Computed values

TS2 for Si–O cleavage in SiF<sub>3</sub>-OSi(OH)<sub>3</sub> (SiO<sub>2</sub> cluster model) by HF + H<sub>3</sub>O⁺ in water, 3 further explicit waters, etchant at 1 mol/L, its parts already together, associative path; at this point: Si-O forms
functional: ωB97M-V/SMD//B3LYP-D4
Si-O Wiberg bond order (bond to the leaving group): 0.62
intrinsic atomic orbital charge on the central Si: 2.04 e
intrinsic atomic orbital charge on the leaving O: -1.03 e
Si-O Wiberg bond order (forming bond): 0.08

second transition state in the aqueous cleavage of the Si-O bond of SiF3-OB(OH)2 (a cluster model of borosilicate glass) by HF with H3O⁺, 3 further explicit waters, etchant at 1 mol/L, its parts already together, associative path; at this point: Si-O forms and H transfer
functional: ωB97M-V/SMD//B3LYP-D4
remark: a structure keeps a stray imaginary mode
Si-O Wiberg bond order (bond to the leaving group): 0.44
intrinsic atomic orbital charge on the central Si: 2.08 e
intrinsic atomic orbital charge on the leaving O: -0.74 e
Si-O Wiberg bond order (forming bond): 0.03

the first transition state in the aqueous cleavage of the Si-O bond of Si(OSiH3)2F-OSiH3 (a cluster model of SiO2) by H2F3⁻, 3 further explicit waters, etchant at 1 mol/L, associative path; at this point: Si-F forms and H transfer
functional: ωB97M-V/SMD//B3LYP-D4
Si-O Wiberg bond order (bond to the leaving group): 0.70
intrinsic atomic orbital charge on the central Si: 1.96 e
intrinsic atomic orbital charge on the leaving O: -1.01 e
Si-F Wiberg bond order (forming bond): 0.18

second intermediate in the aqueous cleavage of the Si-O bond of Si(OSiH3)2F-OSiH3 (a cluster model of SiO2) by water (helped by ethylenediamine), 3 further explicit waters, etchant at 1 mol/L, associative path; at this point: adduct
functional: ωB97M-V/SMD//B3LYP-D4
Si-O Wiberg bond order (bond to the leaving group): 0.49
intrinsic atomic orbital charge on the central Si: 1.84 e
intrinsic atomic orbital charge on the leaving O: -1.01 e

Si(OSiH<sub>3</sub>)(OH)<sub>2</sub>-OSiH<sub>3</sub> (SiO<sub>2</sub> cluster model) + H2O at TS1 of aqueous Si-O bond cleavage, 3 further explicit waters, in pure water, associative path; at this point: Si-O forms
functional: ωB97M-V/SMD//B3LYP-D4
Si-O Wiberg bond order (bond to the leaving group): 0.69
intrinsic atomic orbital charge on the central Si: 1.90 e
intrinsic atomic orbital charge on the leaving O: -1.02 e
Si-O Wiberg bond order (forming bond): 0.22

third transition state in the aqueous cleavage of the Si-O bond of SiH-O at a corner of the cage Si4O6, whose other corners bear H (a cluster model of hydrogen silsesquioxane) by water, 3 further explicit waters, in pure water, associative path; at this point: Si-O breaks and 2 H transfers
functional: ωB97M-V/SMD//B3LYP-D4
Si-O Wiberg bond order (bond to the leaving group): 0.32
intrinsic atomic orbital charge on the central Si: 1.59 e
intrinsic atomic orbital charge on the leaving O: -1.03 e

the second transition state in the aqueous cleavage of the Si-O bond of SiH(OH)2-OSiH3 (a cluster model of hydrogen silsesquioxane) by OH⁻, 3 further explicit waters, etchant at 1 mol/L, associative path; at this point: Si-O breaks
functional: ωB97M-V/SMD//B3LYP-D4
Si-O Wiberg bond order (bond to the leaving group): 0.24
intrinsic atomic orbital charge on the central Si: 1.65 e
intrinsic atomic orbital charge on the leaving O: -1.03 e

second intermediate in the aqueous cleavage of the Si-O bond of Si(OSi(OH)3)F2-OSi(OH)3 (a cluster model of SiO2) by HF with H3O⁺, 3 further explicit waters, etchant at 1 mol/L, its parts already together, associative path; at this point: adduct
functional: ωB97M-V/SMD//B3LYP-D4
Si-O Wiberg bond order (bond to the leaving group): 0.34
intrinsic atomic orbital charge on the central Si: 2.06 e
intrinsic atomic orbital charge on the leaving O: -0.85 e

third transition state in the aqueous cleavage of the Si-O bond of Si(OSiH3)3-OH (a cluster model of SiO2) by NH2OH (by its O), 3 further explicit waters, etchant at 1 mol/L, associative path; at this point: Si-O breaks
functional: ωB97M-V/SMD//B3LYP-D4
Si-O Wiberg bond order (bond to the leaving group): 0.21
intrinsic atomic orbital charge on the central Si: 1.88 e
intrinsic atomic orbital charge on the leaving O: -0.73 e

the first transition state in the aqueous cleavage of the Si-O bond of Si(OSiH3)(OH)F-OSiH3 (a cluster model of SiO2) by H3PO4, 3 further explicit waters, etchant at 1 mol/L, associative path; at this point: Si-O forms
functional: ωB97M-V/SMD//B3LYP-D4
Si-O Wiberg bond order (bond to the leaving group): 0.73
intrinsic atomic orbital charge on the central Si: 1.95 e
intrinsic atomic orbital charge on the leaving O: -1.01 e
Si-O Wiberg bond order (forming bond): 0.24

third transition state in the aqueous cleavage of the Si-O bond of Si(OSiH3)2(NH2)-OSiH3 (a cluster model of silicon oxynitride) by HF, 3 further explicit waters, etchant at 1 mol/L, associative path; at this point: 3 H transfers
functional: ωB97M-V/SMD//B3LYP-D4
Si-O Wiberg bond order (bond to the leaving group): 0.55
intrinsic atomic orbital charge on the central Si: 1.82 e
intrinsic atomic orbital charge on the leaving O: -1.02 e

first intermediate in the aqueous cleavage of the Si-O bond of Si(OSiH3)(OH)F-OSiH3 (a cluster model of SiO2) by water, 3 further explicit waters, in pure water, associative path; at this point: adduct
functional: ωB97M-V/SMD//B3LYP-D4
Si-O Wiberg bond order (bond to the leaving group): 0.69
intrinsic atomic orbital charge on the central Si: 1.92 e
intrinsic atomic orbital charge on the leaving O: -1.02 e

first intermediate in the aqueous cleavage of the Si-O bond of Si(OH)2F-OSiH3 (a cluster model of SiO2) by water, 3 further explicit waters, in pure water, associative path; at this point: adduct
functional: ωB97M-V/SMD//B3LYP-D4
Si-O Wiberg bond order (bond to the leaving group): 0.68
intrinsic atomic orbital charge on the central Si: 1.92 e
intrinsic atomic orbital charge on the leaving O: -1.03 e

intermediate in the aqueous cleavage of the Si-O bond of Si(C3H7)(OH)2-OSiH3 (a cluster model of a low-k film or a silane's monolayer) by HF2⁻, 3 further explicit waters, etchant at 1 mol/L, associative path; at this point: adduct
functional: ωB97M-V/SMD//B3LYP-D4
Si-O Wiberg bond order (bond to the leaving group): 0.69
intrinsic atomic orbital charge on the central Si: 1.81 e
intrinsic atomic orbital charge on the leaving O: -1.01 e
Si-F Wiberg bond order (new bond): 0.46

second transition state in the aqueous cleavage of the Si-O bond of Si(OH)3-OAs(OH)2 (a cluster model of arsenic-doped oxide) by F⁻, 3 further explicit waters, etchant at 1 mol/L, associative path; at this point: Si-O breaks
functional: ωB97M-V/SMD//B3LYP-D4
Si-O Wiberg bond order (bond to the leaving group): 0.24
intrinsic atomic orbital charge on the central Si: 1.92 e
intrinsic atomic orbital charge on the leaving O: -0.95 e

fourth intermediate in the aqueous cleavage of the Si-O bond of SiF3-OSi(OH)3 (a cluster model of SiO2) by HF with H3PO4, 3 further explicit waters, etchant at 1 mol/L, its parts already together, associative path; at this point: adduct
functional: ωB97M-V/SMD//B3LYP-D4
Si-O Wiberg bond order (bond to the leaving group): 0.33
intrinsic atomic orbital charge on the central Si: 1.99 e
intrinsic atomic orbital charge on the leaving O: -0.84 e

the first intermediate in the aqueous cleavage of the Si-O bond of Si(OSi(OH)3)2F-OSi(OH)3 (a cluster model of SiO2) by acid hydrolysis with H3O⁺, 3 further explicit waters, etchant at 1 mol/L, associative path; at this point: adduct
functional: ωB97M-V/SMD//B3LYP-D4
Si-O Wiberg bond order (bond to the leaving group): 0.60
intrinsic atomic orbital charge on the central Si: 1.96 e
intrinsic atomic orbital charge on the leaving O: -1.02 e